Computed values

[DFT (r2SCAN)] tin oxide SnO₂ (#60), (110) slab: surface formation energy = 1.42 J/m^2
[DFT (r2SCAN)] tantalum rhenium oxide TaReO₆ (#146), (0001) slab (remark: may be polar): surface formation energy = 1.09 J/m^2
[r2SCAN+rVV10] Zr₁₅Ag₂Hg₂Sn intermetallic (#84), (130) slab: surface formation energy = 2.09 J/m^2
[DFT (r2SCAN)] beryllium platinum bromide BePtBr₆ (#20), (110) slab (remark: perhaps lowered by a distortion): surface formation energy = 0.02 J/m^2
[r2SCAN+D4] C₃₂H₃₄BO₄N (#1), (101̄) slab: surface formation energy = 0.10 J/m^2
[DFT (r2SCAN)] beryllium aluminum tin nitride BeAl₂SnN₄ (#26), (100) slab: surface formation energy = 2.18 J/m^2
[r2SCAN+U+rVV10] TiVO₄(OH) (#9), (111̄) slab: surface formation energy = 0.74 J/m^2
[r2SCAN+rVV10] Be2TeSe (Pmc21), (120) surface: surface formation energy = 0.54 J/m^2
[DFT (r2SCAN)] lanthanum hafnium ruthenium oxide La₂HfRuO₆ (#14), (011) slab (remark: may be polar): surface formation energy = 1.58 J/m^2
[DFT (r2SCAN)] CuZn2O3 (Imm2), (031) surface (remark: may be polar): surface formation energy = 1.14 J/m^2
[DFT (r2SCAN)] Hf26N35 (C2/m), (20-1) surface: surface formation energy = 1.30 J/m^2
[DFT (r2SCAN)] Ba₄Y₂Cu₅FeO₁₄ (#65), (010) slab: surface formation energy = 0.83 J/m^2
[DFT (r2SCAN)] ThOsAlH2 (P63/mmc), (11-24) surface: surface formation energy = 1.35 J/m^2
[DFT (r2SCAN)] titanium tungsten oxide TiW₂O₆ (#60), (110) slab: surface formation energy = 1.05 J/m^2
[DFT (r2SCAN)] titanium niobium oxide TiNb₂O₇ (#2), (302̄) slab: surface formation energy = 0.85 J/m^2
[DFT (r2SCAN)] beryllium hafnium nitride Be₈Hf₉N₁₈ (#8), (001) slab: surface formation energy = 1.54 J/m^2